Calculations on Mg3Zn in Cmcm, No. 63 with r²SCAN yield an elastic tensor component C11 of 66.3 GPa, an elastic tensor component C12 of 33.9 GPa, an elastic tensor component C13 of 29.9 GPa, an elastic tensor component C22 of 81.4 GPa, an elastic tensor component C23 of 27.3 GPa and an elastic tensor component C33 of 96.3 GPa. Calculations on Rb2ZnI4 in P2_1/m, No. 11 with r²SCAN+rVV10 yield an elastic tensor component C11 of 19.1 GPa, an elastic tensor component C12 of 5.4 GPa, an elastic tensor component C13 of 9.3 GPa, an elastic tensor component C22 of 22.3 GPa, an elastic tensor component C23 of 6.4 GPa and an elastic tensor component C33 of 23.5 GPa. With r²SCAN+rVV10, we obtain for RbMgPuTe3 in P2_1/m, No. 11 a magnitude of e²qQ/h at the Mg site of 3.06 MHz and a highest ν_NQR(Mg) of 0.827 MHz. With r²SCAN+rVV10 shifted to the HSE06 gap, we obtain for C12H11BrN2O2S in P-1, No. 2 a calculated absorption onset relative to the band gap of 0.00 eV, a direct absorption onset at α = 10 μm⁻¹ of 2.80 eV, a direct absorption coefficient at 589 nm of 0.00 per μm and an ideal solar cell efficiency for a 0.5 μm thick absorber with direct absorption only of 7.4 %.